Computed values

amorphous Ga-Zn oxide (Ga:Zn = 1:5), Zn atom (bonded to 5 O; 3.44 Å from the defect) at an O vacancy (charge 0; the missing O was bonded to 1 Ga and 3 Zn; nearest metals Ga at 1.4 Å, Zn at 1.7 Å, Zn at 2.0 Å, Zn at 2.3 Å and Zn at 3.4 Å) / HSE06 on r2SCAN geometries (remark: such values missed their lab check; a learned potential made the glass) / ⁶⁷Zn quadrupole coupling C_Q (eQV_zz/h): -11.7 MHz
amorphous gallium zinc oxide with an atomic Ga:Zn ratio of 1:2, Zn atom (bonded to 4 O at 1.97 to 2.10 Å), melt-quench model no. 7, without defects / r²SCAN (remark: such values missed their lab check; a learned potential made the glass) / ⁶⁷Zn quadrupole coupling C_Q (eQV_zz/h): 44.8 MHz / asymmetry parameter η of the electric field gradient tensor: 0.35
amorphous indium zinc oxide with an atomic In:Zn ratio of 1:5, Zn atom (bonded to 4 O; 3.49 Å from the defect) at interstitial H (charge -1; as H on metal; nearest metals Zn at 1.7 Å, Zn at 1.7 Å, Zn at 2.1 Å, Zn at 2.6 Å and In at 3.1 Å) / r²SCAN (remark: such values missed their lab check; a learned potential made the glass; usually not the lowest form at this charge) / ⁶⁷Zn quadrupole coupling C_Q (eQV_zz/h): 12.1 MHz / asymmetry parameter η of the electric field gradient tensor: 0.12
amorphous In-Ga-Zn oxide (In:Ga:Zn = 1:3:6), Zn atom (neighbours O at 1.88, 1.97 and 2.10 Å; H at 1.64 Å; nearest metal Zn at 2.64 Å; 1.61 Å from the defect) at an O vacancy holding one H (charge +1; as H on metal; the missing O was bonded to 1 Ga and 3 Zn; nearest metals Zn at 1.6 Å, Ga at 2.3 Å, Zn at 2.5 Å, Ga at 3.0 Å and Zn at 3.2 Å) / r²SCAN (remark: such values missed their lab check; a learned potential made the glass) / ⁶⁷Zn quadrupole coupling C_Q (eQV_zz/h): 34.8 MHz / asymmetry parameter η of the electric field gradient tensor: 0.55